| formula | case | theory | remark | result |
|---|---|---|---|---|
| F-43m BP containing 6.7×10²⁰ cm⁻³ of Ge_B defects (1.56% of B sites) | periodically doped with neutral impurities, r2SCAN cell parameters from before doping, excluding SOC | r²SCAN | not checked against measurements | free-electron-to-donor ratio n/ND 1 |
| GaAlAs2 (P-4m2) with Te on 6.25% of the As sites (1.4×10²¹ cm⁻³) | ordered alloy, periodic array of neutral dopants, at the undoped r2SCAN lattice, no spin-orbit coupling | HSE06 on r2SCAN geometries | not checked against measurements | free-electron-to-donor ratio n/ND 1; theoretical band gap Eg of the undoped host 1.824 eV |